Simulation summary

CdI2-type SiS2 (P-3m1), -1% uniaxial strain along [11-20] by r2SCAN0 → calculated smallest direct gap 3.886 eV
Sr2GeO4 (P21/m, monoclinic), at 2 GPa by WC → calculated smallest direct gap 3.681 eV
KLi2BN2 (I4/mmm) by LDA+SOC → calculated smallest direct gap 3.570 eV
Y2SSe2 (C2/m), on the lattice of Sc2SSe2 by HSE06 hybrid DFT → calculated smallest direct gap 1.984 eV
NaCuC2 (P4/mmm), -1% biaxial strain in the (110) plane by HSE06 hybrid DFT → calculated smallest direct gap 2.095 eV
Al4PAs3 (P3m1, trigonal), on the lattice of Ga4PAs3 by HISS → calculated smallest direct gap 3.035 eV
InGa5As6 (R3) by mBJ → calculated smallest direct gap 1.205 eV
Mg2SeTe (R3m, rhombohedral) by evGW0@PBEsol → calculated smallest direct gap 3.196 eV
KSnHI2 (P21/m, monoclinic), on the lattice of KSnFI2 by HSE06 hybrid DFT → calculated smallest direct gap 3.083 eV
ZrSeS4 (P2/m, monoclinic) by DD-RSH-CAM → calculated smallest direct gap 1.594 eV
CuGaSe2 (Pm, monoclinic), at 0.5 GPa by rVV10 → calculated smallest direct gap 0.234 eV; vs experiment: CuGaSe2 (chalcopyrite, I-42d) at ambient pressure: band gap 1.68 eV
Ge4SSeTe2 (R3m, rhombohedral) by HSE12s → calculated smallest direct gap 0.919 eV, hole mass (harmonic mean over directions) 0.314 m_e
InGa2AlP4 (P-42m, tetragonal), -0.5% biaxial strain in the (001) plane by HSE06 hybrid DFT → calculated smallest direct gap 2.318 eV
GaAl4As5 (I-4m2), on the lattice of GaAl4P5 by r2SCAN0 → calculated smallest direct gap 2.911 eV
SnPtS3Se (Cm, monoclinic) by r2SCAN meta-GGA → calculated smallest direct gap 1.367 eV
InSnF5 (Immm) by HSE06 hybrid DFT → calculated smallest direct gap 3.927 eV
K3AlP2 (Ibam, orthorhombic), +0.8% biaxial strain in the (001) plane by HLE17 → calculated smallest direct gap 1.753 eV
ZrSn2S5Se (P3m1, trigonal) by HISS → calculated smallest direct gap 2.230 eV
Pb4Zn2S3Se3 (P3m1, trigonal) by CAM-B3LYP → calculated smallest direct gap 4.358 eV
Ti2Pt2S6TeSe (Cm, monoclinic), on the lattice of Sn2Pt2S6TeSe by HSE06+D3(BJ) → calculated smallest direct gap 0.729 eV
ZrSn3S7Se (P3m1, trigonal), +3.38% shear strain between [11-20] and [1-100] by r2SCAN50 → calculated smallest direct gap 4.274 eV
MgHN (Ama2, orthorhombic) by AM05 → calculated smallest direct gap 2.626 eV
ZnGa2SiN4 (I-42m, tetragonal) by GW (G0W0 from HSE06) → calculated smallest direct gap 4.479 eV
Hg2Zn2Se3Te (Cm, monoclinic), -2.4% biaxial strain in the (001) plane by HSE06 hybrid DFT → calculated smallest direct gap 0.700 eV